PBEsol on HSE06 geometries run on 4H-SiC, Ni incorporated on the Si sublattice, 4H polytype, charge -2, spin 1, on the hexagonal site of Si, about C3v symmetry, nucleus: Ni with 4 C at 2.01 to 2.03 Å, part of the defect and with the most spin (remark: transition-metal guests' couplings missed their lab check; much of the isotropic part may be the PAW potential's error; the orbital term is left out, and may be large) finished: isotropic ⁶¹Ni hyperfine coupling a = 22.0 MHz
ωB97M-V//ωB97X-D3(BJ) run on gas-phase dissociation Te(SiMe3)F⁻ (rearranged) → TeF + SiMe3⁻ (remark: not checked against measurements) finished: dissociation energy at 0 K = 3.92 eV
dielectric-dependent r²SCAN hybrid on r²SCAN geometries run on AlSb (F-43m, No. 216), 90° Shockley partial, Burgers vector 1/6⟨112⟩, line along ⟨110⟩, glide plane (111), core structure: glide set, with the double-period reconstruction, dipole array with cores 21 Å apart (remark: not checked against measurements) finished: line energy (core, elastic and stacking fault parts, mean of the Al and Sb cores) = 0.475 eV/Å
ωB97M-V/SMD//B3LYP-D4 run on Si–N bond rupture upon H3PO4 attack on the silicon nitride model compound Si(NH2)F2-N(SiH3)2 in aqueous media, 3 extra explicit H2O, [etchant] = 1 M, associative pathway (remark: this method missed its lab check) finished: Gibbs energy of the reactant complex relative to the separated reactants (25 °C) = 32.5 kJ/mol, Gibbs energy of the first transition state relative to the separated reactants (Si-O forms and H transfer, 25 °C) = 37.8 kJ/mol, Gibbs energy of the first intermediate relative to the separated reactants (adduct, 25 °C) = 28.1 kJ/mol, Gibbs energy of the second intermediate relative to the separated reactants (adduct, 25 °C) = -18.4 kJ/mol, Gibbs energy of the third transition state relative to the separated reactants (Si-O forms, 25 °C) = -14.2 kJ/mol, Gibbs energy of the third intermediate relative to the separated reactants (adduct, 25 °C) = -25.3 kJ/mol
PBE0-D3(BJ)/SMD//B3LYP-D4 run on acid hydrolysis of the Si–N bond in the silicon nitride cluster model SiF3-NH2 by H3O⁺ in aqueous solution, 3 extra explicit H2O, [etchant] = 1 M, associative pathway (remark: this method missed its lab check; the change with temperature is unreliable; probably too high, as the hydronium must stay beside the bond; ωB97M-V's Si-N barriers are far below those from measured etch rates) finished: log10 of the Eyring rate per bond in s⁻¹ (80 °C, 1 mol/L of etchant) = 2.9, log10 of the Eyring rate per bond in s⁻¹ (160 °C, 1 mol/L of etchant) = 2.9
ωB97M-V//ωB97X-D3(BJ) run on intermediate in the gas-phase formation of ScHCl2 and SiHCl3 from ScCl3 and SiH2Cl2 via ligand exchange, singlet state, old and new bonds both present (remark: not checked against measurements) finished: enthalpy at 298 K relative to the separated reactants = 47.5 kJ/mol
r²SCAN+rVV10 run on wurtzite AlN alloyed with Be and Sn at 16.7% and 16.7% of the cation sites, respectively, fully relaxed, single Al32Be8Sn8N48 SQS, single domain (remark: not checked against measurements) finished: piezoelectric constant e33 = 1.42 C/m², piezoelectric constant e31 = -0.56 C/m², piezoelectric constant e15 = -0.28 C/m², piezoelectric constant e31,f of a clamped film = -0.99 C/m²
r²SCAN ΔSCF on r²SCAN+rVV10 geometries run on clean Mo(110), surface Mo atom (bonded to 10 Mo, and to S of the adsorbate; level with the adsorbate-free surface's top heavy atom; one of 2 alike) beside the adsorbed product of the step EtSH → SEt* + H* (EtSH dissociates at a bond to H), coverage = 0.89/nm2 (remark: its lab check passed, but had no case like this; the product may have lower forms) finished: core-level Mo 3d5/2 binding energy (from the Fermi level, calibrated to one measured line) = 227.72 eV, core-level Mo 3d5/2 binding-energy shift (relative to the substrate's own line) = -0.18 eV, initial-state part of the Mo 3d5/2 shift (relative to the substrate's own line) = -0.06 eV, final-state (screening) part of the Mo 3d5/2 shift (relative to the substrate's own line) = -0.12 eV
CCSD(T)//ωB97X-D3(BJ) run on dissociative ionization of gaseous HfI2 into HfI + I⁺ + 2 e⁻ by electron impact (remark: not checked against measurements; includes a large, rough spin-orbit shift) finished: thermochemical threshold energy at 0 K = 13.95 eV
rev-vdW-DF2 run on CH3N surface species on an MoSi2(112) slab (tetragonal, Si-terminated) (remark: this method missed its lab check) finished: formation energy (against CH4(g), NH3(g) and H2(g)) = 0.20 eV
r²SCAN+rVV10 run on anatase TiO2 (001) (bulk I41/amd, free-standing slab, 6 cation layers), 2×2 cell of area 57 Å², 3 O on each side replaced one-for-one with NH (remark: not checked against measurements) finished: change from the bulk in the spacing between cation layers 1 and 2 (counted from the surface, mean of both faces) = -3.3 %, change from the bulk in the spacing between cation layers 2 and 3 (counted from the surface, mean of both faces) = -0.2 %, change from the bulk in the spacing between cation layers 3 and 4 (counted from the surface, mean of both faces) = 0.2 %
ωB97M-V/SMD//B3LYP-D4 with no outer waters and a literature proton hydration energy run on [Mo(H2O)6]³⁺(aq) ⇌ [Mo(OH)(H2O)5]²⁺(aq) + H⁺(aq) (remark: this method missed its lab check; the method's mean absolute error on like measurements is 4.1 log units) finished: pKa at 25 °C = -2.7, standard Gibbs energy of reaction at 25 °C = -15.7 kJ/mol